Calculated properties

| formula | case | method | remark | nuclear quadrupole coupling constant C_Q of ¹⁷O [MHz] |
|---|---|---|---|---|
| InGaZnO4 in a low-density amorphous state at 4.75 g/cm³ | O atom (bonded to 1 In, 1 Ga and 1 Zn; 3.53 Å from the defect) at an O vacancy holding one H (charge +1; as H on metal; the missing O was bonded to 1 In, 1 Ga and 1 Zn; nearest metals In at 2.0 Å, Zn at 2.0 Å, Ga at 3.4 Å, In at 3.6 Å and Zn at 4.1 Å) | LAK on r²SCAN geometries | such values missed their lab check; a learned potential made the glass | 4.92 |